Calculated properties

SiHOCH(CH₂N(CH₃)₂)(CH₃) adsorbed on the Ni(111) surface / rev-vdW-DF2 / closest N(ads)–Ni(surf) contact: 2.23 Å / closest Si(ads)–Ni(surf) contact: 2.16 Å / closest H(ads)–Ni(surf) contact: 1.60 Å / longest C-C bond length in the adsorbate: 1.54 Å / max. C-N bond length (adsorbate): 1.49 Å / adsorbate C–O bond length: 1.46 Å
N adatom on Al/Ni-terminated NiAl(110) / rev-vdW-DF2 / closest N(ads)–Ni(surf) contact: 1.88 Å / closest N(ads)–Al(surf) contact: 1.95 Å